formula, space group, system, theory, remark, result
ordered ScSe₀.₅S₀.₅, No. 194, "(112̄0) slab, 5.5 Å thick", DFT-PBEsol, -, surface energy per unit area 1.16 J m-2
Zr₂Hf₄CN₅, No. 12, -, DFT-r2SCAN, -, atomic volume 11.9 Å3/atom
scandium nickel chloride Sc₇NiCl₁₂, No. 148, "Zr at the Sc position (ZrSc) (next to 6 Cl), 1 in every 14 substituted", SOGGA11, doubtful: it includes the strain energy of another functional's geometry, substitution energy 1.70 eV
Eu₂PtCuAl₄ intermetallic, No. 6, -, DFT-PBEsol, -, total magnetic moment per atom 1.75 μB per atom